We ran HSE06@PBE on a 2D sheet of WSSe (parallel bilayer, S-on-Se stacking) (remark: doubtful) and found that its E<sub>vac</sub> − E<sub>CBM</sub> is 2.9 eV.
When a 2D sheet of InTe (two monolayers stacked with a 180° twist, tellurium over hollow sites) is calculated with HSE06, the E<sub>vac</sub> − E<sub>CBM</sub> is 3.8 eV.
We ran PBE+D3(BJ) on a 2D sheet of CdSc<sub>2</sub>Se<sub>4</sub> (untwisted bilayer, Se over a subsurface Se site of the other layer) and found that its E<sub>vac</sub> − E<sub>CBM</sub> is 4.1 eV.
We ran HSE06@PBE on a 2D sheet of Bi<sub>2</sub>Te<sub>3</sub> (parallel bilayer, Te-on-Bi stacking) and found that its E<sub>vac</sub> − E<sub>CBM</sub> is 4.1 eV.
When a 2D sheet of GaSe (double layer, interlayer rotation 180°, Se–Se eclipsed across the interface) is calculated with r2SCAN, the E<sub>vac</sub> − E<sub>CBM</sub> is 3.7 eV.
We ran LDA on a sheet of SnZnSe2 (two layers, parallel, Se over Zn) (remark: doubtful) and found that its E<sub>vac</sub> − E<sub>CBM</sub> is 5.9 eV.
We ran PBEsol+D3 on a sheet of BiSbSe2Te (two layers, turned 180°, Se over Te) and found that its E<sub>vac</sub> − E<sub>CBM</sub> is 4.8 eV.
When a 2D sheet of ordered AlSe<sub>0.5</sub>S<sub>0.5</sub> (two monolayers stacked with a 180° twist, selenium above sulfur) is calculated with r2SCAN+D3(BJ), the E<sub>vac</sub> − E<sub>CBM</sub> is 3.9 eV.
We ran PBE+D3(BJ) on a 2D sheet of CdI<sub>2</sub> (untwisted bilayer, I over a subsurface I site of the other layer) and found that its E<sub>vac</sub> − E<sub>CBM</sub> is 3.9 eV.
When a 2D sheet of CdF<sub>2</sub> (double layer, interlayer rotation 180°, F–F eclipsed across the interface) is calculated with PBE+D3(BJ), the E<sub>vac</sub> − E<sub>CBM</sub> is 5.2 eV.
When a 2D sheet of WSe<sub>2</sub> (parallel-stacked bilayer, Se on top of Se) is calculated with HSE06@PBE (remark: doubtful: the step to a band edge, which was taken from another method's bands, may not hold here), the E<sub>vac</sub> − E<sub>CBM</sub> is 3.3 eV.
When a 2D sheet of GeBi<sub>2</sub>SeTe<sub>3</sub> (two monolayers stacked with a 180° twist, tellurium above selenium) is calculated with LAK (remark: doubtful), the E<sub>vac</sub> − E<sub>CBM</sub> is 4.0 eV.